Computed values

aqueous-phase Ge–H bond breaking induced by OH⁻ in the GeH(SiH3)(OH)–H cluster representing SiGe, 3 additional explicit water molecules, 1 M etchant, associative pathway, not the lowest path found
functional: DLPNO-CCSD(T)/CBS//B3LYP-D4 plus ωB97M-V/SMD solvation
remark: this method missed its lab check; ωB97M-V's barriers for Ge and SiGe are far above those from measured etch rates
effective activation Gibbs energy at 25 °C (maximum rise above the lowest preceding minimum, reactants included): 122.1 kJ/mol

the aqueous oxidation of the Si-C bond of SiF3-CH3 (a cluster model of a low-k organosilicate) by peracetic acid, 3 further explicit waters, etchant at 1 mol/L, an alternative to the lowest path found, multistep oxidation
functional: PBE0-D3(BJ)/SMD//B3LYP-D4
remark: this method missed its lab check
effective activation Gibbs energy at 25 °C (maximum rise above the lowest preceding minimum, reactants included): 114.5 kJ/mol

OH⁻ attack on SiH(SiH3)2-H (a cluster representing silicon) with Si–H cleavage in water, 3 additional explicit water molecules, 1 M etchant, associative mechanism
functional: LC-ωPBE-D3(BJ)/SMD//B3LYP-D4
remark: this method missed its lab check
effective activation Gibbs energy at 25 °C (maximum rise above the lowest preceding minimum, reactants included): 73.6 kJ/mol
log10 of the Eyring rate constant per bond (s⁻¹) at 25 °C and 1 M etchant: -0.1

aqueous cleavage of the Ge-H bond of GeH(GeH3)2-H (a cluster model of germanium) by F⁻ with NH4⁺, 3 additional explicit water molecules, 1 M preassociated etchant, direct pathway without adduct formation
functional: ωB97M-V/C-PCM//B3LYP-D4
remark: this method missed its lab check; ωB97M-V's barriers for Ge and SiGe are far above those from measured etch rates
effective activation Gibbs energy at 25 °C (maximum rise above the lowest preceding minimum, reactants included): 163.6 kJ/mol
log10 of the Eyring rate constant per bond (s⁻¹) at 25 °C and 1 M preassociated etchant: -15.9

aqueous cleavage of the Si-H bond of Si(AsH2)(SiH3)(OH)-H (a cluster model of silicon with arsenic) by HF, 3 additional explicit water molecules, 1 M etchant, associative mechanism
functional: ωB97M-V/C-PCM//B3LYP-D4
remark: this method missed its lab check
effective activation Gibbs energy at 25 °C (maximum rise above the lowest preceding minimum, reactants included): 71.0 kJ/mol
log10 of the Eyring rate constant per bond (s⁻¹) at 25 °C and 1 M etchant: 0.4

wet-etch step in which aqueous HF2⁻ breaks the Si-O bond of the SiO2 cluster model Si(OSiH3)(OH)2-OSiH3, 3 additional explicit water molecules, 1 M etchant, associative mechanism
functional: ωB97M-V/SMD//B3LYP-D4
remark: this method missed its lab check
effective activation Gibbs energy at 25 °C (maximum rise above the lowest preceding minimum, reactants included): 46.6 kJ/mol
log10 of the Eyring rate constant per bond (s⁻¹) at 25 °C and 1 M etchant: 4.6
Eyring log(k2/M⁻¹ s⁻¹) per bond at 25 °C and infinite dilution: 4.6

wet-chemical oxidation of the Si-Ge bond in SiGe (SiH2(GeH3)-GeH3 cluster) by aqueous H2O2 containing H3O⁺, 3 additional explicit water molecules, 1 M preassociated etchant, single-step oxidation
functional: ωB97M-V/SMD//B3LYP-D4
remark: this method missed its lab check; ωB97M-V's barriers for Ge and SiGe are far above those from measured etch rates
effective activation Gibbs energy at 25 °C (maximum rise above the lowest preceding minimum, reactants included): 131.4 kJ/mol
log10 of the Eyring rate constant per bond (s⁻¹) at 25 °C and 1 M preassociated etchant: -10.2

Si–H cleavage reaction of SiHF2-H with HF2⁻ in water, 3 additional explicit water molecules, 1 M etchant, associative mechanism
functional: DLPNO-CCSD(T)/CBS//B3LYP-D4 plus ωB97M-V/SMD solvation
remark: this method missed its lab check
effective activation Gibbs energy at 25 °C (maximum rise above the lowest preceding minimum, reactants included): 47.4 kJ/mol
log10 of the Eyring rate constant per bond (s⁻¹) at 25 °C and 1 M etchant: 4.5

NH3-assisted hydrolysis of the Si–O bond in the SiO2 cluster model Si(OH)2F-OSiH3 in aqueous solution, 3 additional explicit water molecules, 1 M etchant, associative mechanism
functional: r²SCAN-D4/SMD//B3LYP-D4
remark: this method missed its lab check
effective activation Gibbs energy at 25 °C (maximum rise above the lowest preceding minimum, reactants included): 34.5 kJ/mol
log10 of the Eyring rate constant per bond (s⁻¹) at 25 °C and 1 M etchant: 6.8

wet-etch step in which aqueous HF2⁻ breaks the Ge-O bond of the GeO2 cluster model GeCl2(OH)-OGeH3, extra explicit H2O: 3, etchant: 1 M, path: second alternative to the lowest found, mechanism: associative
functional: ωB97M-V/C-PCM//B3LYP-D4
remark: this method missed its lab check
effective activation Gibbs energy at 25 °C (maximum rise above the lowest preceding minimum, reactants included): 31.0 kJ/mol

aqueous oxidation of the Si-Si bond of SiH(OH)-SiH2 in the ring SiH(OH)(SiH2)4 (a cluster model of amorphous silicon) by H2O2, stepwise oxidative pathway, 1 M etchant, 3 added explicit waters
functional: r²SCAN-D4/SMD//B3LYP-D4
remark: this method missed its lab check
effective activation Gibbs energy at 25 °C (maximum rise above the lowest preceding minimum, reactants included): 54.7 kJ/mol
log10 of the Eyring rate constant per bond (s⁻¹) at 25 °C and 1 M etchant: 3.2

the aqueous cleavage of the Si-N bond of Si(NH2)2F-NH2 (a cluster model of silicon nitride) by F⁻, 3 further explicit waters, etchant at 1 mol/L, an alternative to the lowest path found, associative path
functional: r²SCAN-D4/SMD//B3LYP-D4
remark: this method missed its lab check; ωB97M-V's Si-N barriers are far below those from measured etch rates
effective activation Gibbs energy at 25 °C (maximum rise above the lowest preceding minimum, reactants included): 83.0 kJ/mol

the aqueous cleavage of the Si-H bond of Si(GeH3)(SiH3)(OH)-H (a cluster model of SiGe) by HF, 3 further explicit waters, etchant at 1 mol/L, associative path
functional: LC-ωPBE-D3(BJ)/SMD//B3LYP-D4
remark: this method missed its lab check
effective activation Gibbs energy at 25 °C (maximum rise above the lowest preceding minimum, reactants included): 70.5 kJ/mol
log10 of the Eyring rate constant per bond (s⁻¹) at 25 °C and 1 M etchant: 0.4

wet-etch step in which aqueous F⁻ breaks the Si-O bond of the SiO2 cluster model Si(OH)3-OSi(OH)3, 1 further explicit water, etchant at 1 mol/L, associative path
functional: DLPNO-CCSD(T)/CBS//B3LYP-D4 plus ωB97M-V/SMD solvation
remark: this method missed its lab check; with so few waters the separated reactants lie too high, so the etchant seems too reactive
effective activation Gibbs energy at 25 °C (maximum rise above the lowest preceding minimum, reactants included): 43.9 kJ/mol
log10 of the Eyring rate constant per bond (s⁻¹) at 25 °C and 1 M etchant: 5.1

cleavage of the Ge–O bond by H3PO4 in water for the GeF3-OGe(OH)3 cluster model of GeO2, 3 additional explicit water molecules, 1 M etchant, associative mechanism
functional: PBE0-D3(BJ)/SMD//B3LYP-D4
remark: this method missed its lab check
effective activation Gibbs energy at 25 °C (maximum rise above the lowest preceding minimum, reactants included): 46.0 kJ/mol
log10 of the Eyring rate constant per bond (s⁻¹) at 25 °C and 1 M etchant: 4.7

the aqueous cleavage of the Ge-H bond of GeH(GeH3)2-H (a cluster model of germanium) by HF, 2 further explicit waters, etchant at 1 mol/L, direct path with no adduct
functional: PBE0-D3(BJ)/SMD//B3LYP-D4
remark: this method missed its lab check; ωB97M-V's barriers for Ge and SiGe are far above those from measured etch rates
effective activation Gibbs energy at 25 °C (maximum rise above the lowest preceding minimum, reactants included): 147.2 kJ/mol
log10 of the Eyring rate constant per bond (s⁻¹) at 25 °C and 1 M etchant: -13.0

HF-induced Si–H bond breaking in the SiGeSn model cluster Si(SiH3)(SnH3)(OH)–H in water, 3 additional explicit water molecules, 1 M etchant, associative mechanism
functional: LC-ωPBE-D3(BJ)/SMD//B3LYP-D4
remark: this method missed its lab check
effective activation Gibbs energy at 25 °C (maximum rise above the lowest preceding minimum, reactants included): 70.0 kJ/mol
log10 of the Eyring rate constant per bond (s⁻¹) at 25 °C and 1 M etchant: 0.5

Si-Si bond cleavage by aqueous HF2⁻ at SiH2-SiH2 in the SiH2(SiH2)3 ring cluster model of amorphous silicon, 3 additional explicit water molecules, 1 M etchant, associative mechanism
functional: ωB97M-V/C-PCM//B3LYP-D4
remark: this method missed its lab check
effective activation Gibbs energy at 25 °C (maximum rise above the lowest preceding minimum, reactants included): 55.9 kJ/mol
log10 of the Eyring rate constant per bond (s⁻¹) at 25 °C and 1 M etchant: 3.0

HF-mediated Si–N bond cleavage in the Si(NHSiH3)2(OH)-NHSiH3 cluster model of SiN_x in water, 3 additional explicit water molecules, 1 M etchant, associative mechanism
functional: LC-ωPBE-D3(BJ)/SMD//B3LYP-D4
remark: this method missed its lab check; ωB97M-V's Si-N barriers are far below those from measured etch rates
effective activation Gibbs energy at 25 °C (maximum rise above the lowest preceding minimum, reactants included): 49.1 kJ/mol
log10 of the Eyring rate constant per bond (s⁻¹) at 25 °C and 1 M etchant: 4.2

HF-induced Ge–H bond breaking in the SiGe model cluster GeH2(SiH3)–H in water, reactants plus 3 explicit H2O, etchant conc. 1 M, direct non-adduct route
functional: r²SCAN-D4/SMD//B3LYP-D4
remark: this method missed its lab check; ωB97M-V's barriers for Ge and SiGe are far above those from measured etch rates
effective activation Gibbs energy at 25 °C (maximum rise above the lowest preceding minimum, reactants included): 130.1 kJ/mol
log10 of the Eyring rate constant per bond (s⁻¹) at 25 °C and 1 M etchant: -10.0

wet-etch step in which aqueous OH⁻ breaks the Ga-P bond of the GaP cluster model Ga(OH)2(H2O)-PH2, 3 further explicit waters, etchant at 1 mol/L, an alternative to the lowest path found, hydrolysis
functional: PBE0-D3(BJ)/SMD//B3LYP-D4
remark: this method missed its lab check; the metal has fewer neighbors than in many solids, so may react far more easily than its film; the metal may hold too few waters; ωB97M-V's barriers on metals are below measured ones
effective activation Gibbs energy at 25 °C (maximum rise above the lowest preceding minimum, reactants included): 102.2 kJ/mol

cleavage of the Ge-O bond in the Ge model cluster GeH2(GeH3)-OH by aqueous HF, 3 additional explicit water molecules, 1 M etchant, associative mechanism
functional: ωB97M-V/SMD//B3LYP-D4
remark: this method missed its lab check
effective activation Gibbs energy at 25 °C (maximum rise above the lowest preceding minimum, reactants included): 65.6 kJ/mol
log10 of the Eyring rate constant per bond (s⁻¹) at 25 °C and 1 M etchant: 1.3
Eyring log(k2/M⁻¹ s⁻¹) per bond at 25 °C and infinite dilution: 1.3

aqueous cleavage of the Si-O bond of SiF2-O in the ring SiF2O(SiH2O)2 (a cluster model of strained SiO2) by acid hydrolysis with H3O⁺, 3 additional explicit water molecules, 1 M etchant, associative mechanism
functional: r²SCAN-D4/SMD//B3LYP-D4
remark: this method missed its lab check; probably too high, as the hydronium must stay beside the bond
effective activation Gibbs energy at 25 °C (maximum rise above the lowest preceding minimum, reactants included): 69.7 kJ/mol
log10 of the Eyring rate constant per bond (s⁻¹) at 25 °C and 1 M etchant: 0.6

F⁻ attack on SiCl2(OH)-Cl in water with cleavage of the Si–Cl bond, 3 additional explicit water molecules, 1 M etchant, associative pathway, not the lowest path found
functional: ωB97M-V/C-PCM//B3LYP-D4
remark: this method missed its lab check
effective activation Gibbs energy at 25 °C (maximum rise above the lowest preceding minimum, reactants included): 46.8 kJ/mol